Simulation summary

Task: estimate the LAK on r2SCAN geometries result for an O atom (bonded to 2 In and 2 Zn; 2.86 Å from the defect) at an O vacancy holding two H (charge 0; as two H on metals; the missing O was bonded to 2 Ga and 1 Zn; nearest metals Zn at 1.8 Å, Ga at 2.0 Å, Ga at 2.2 Å, In at 3.6 Å and Zn at 3.7 Å) in amorphous InGaZnO4 (cooled at 270 K/ps) (remark: such values missed their lab check; a learned potential made the glass; includes a lasting rearrangement of the glass).
Answer: nuclear quadrupole coupling constant C_Q of ¹⁷O -2.69 MHz

Q: What does LAK on r2SCAN geometries give for an O atom (bonded to 3 Ga; 3.46 Å from the defect) at an O vacancy (charge +2; the missing O was bonded to 2 Ga; nearest metals Ga at 2.4 Å, Ga at 2.7 Å, Ga at 3.0 Å, Ga at 3.3 Å and Ga at 3.5 Å) in am-Ga$_{2}$O$_{3}$ (remark: such values missed their lab check; a learned potential made the glass)?
A: The nuclear quadrupole coupling constant C_Q of ¹⁷O is 4.18 MHz.